First-principles data

An O atom (bonded to H and C; accepting an H bond from O, donating an H bond to O) of intact adsorbed acetylacetone (enol) on hydroxylated α-Al2O3(0001), with 5.1 terminal OH and 5.1 bridging OH per nm² (coverage 0.73 per nm²) was studied in PBEsol ΔSCF on r2SCAN+rVV10 geometries (remark: not checked against measurements; a bond of the surface opens), where its oxygen 1s core-level binding-energy shift relative to O bonded to H and C in gaseous Hacac equals 0.64 eV. Within DFT-PBEsol, the band of the scissor of NH2 bonded to two Ru (2 modes per cell) at the reacting site after the step N2H4 → NH2* + NH2* (N2H4 dissociates at its N-N bond) on pristine Ru(0001) (1.0 nm² supercell) (remark: such values missed their lab check in r2SCAN+rVV10; the product may have lower forms) is found to have a mean harmonic wavenumber weighted by IR intensity of 1468 1/cm.